formula & space group & case & method & result \\
\hline
Ag$_2$CuSn & P2$_1$/m & +1% uniaxial deformation along [001] & DFT-PBEsol & unit-cell edge length a 4.860 Å; unit-cell parameter b 4.557 Å; c 6.071 Å; theoretical density 9.830 g/cm³; mean nearest-neighbour (NN) spacing 2.738 Å; minimum distance from Cu to its nearest neighbors 2.693 Å \\
VAl$_2$F$_9$ & Cmcm & - & PBE+U & unit-cell edge length a 7.108 Å; unit-cell parameter b 12.59 Å; c 7.389 Å \\
VMn3P4O16 & Pm & - & PBE+U & unit-cell edge length a 4.905 Å; unit-cell parameter b 6.001 Å; c 9.944 Å; conventional unit cell angle β 90.90 ° \\
MoCo$_3$GeSi$_3$ & R3 & 6 GPa & DFT-PBEsol & unit-cell edge length a 6.332 Å; c 8.071 Å; theoretical density 7.636 g/cm³; mean nearest-neighbour (NN) spacing 2.310 Å; minimum distance from Mo to its nearest neighbors 2.413 Å; maximum distance from Mo to its first-shell neighbors 2.815 Å \\